ordered YMg0.8Zn0.2 (P4/mmm) by DFT-r2SCAN (remark: metallic, and in good metals electrons carry most of the heat) => K/μ 1.67, longitudinal wave velocity 4.74 km/s, speed of sound (transverse waves) 2.74 km/s, average sound velocity 3.04 km/s, characteristic Debye temperature Θ 303 K, minimum lattice thermal conductivity 0.64 W/mK
ScZr2Ga (P4/mmm) by DFT-r2SCAN (remark: metallic, and in good metals electrons carry most of the heat) => K/μ 2.00, longitudinal wave velocity 4.87 km/s, speed of sound (transverse waves) 2.67 km/s, average sound velocity 2.97 km/s, characteristic Debye temperature Θ 324 K, minimum lattice thermal conductivity 0.76 W/mK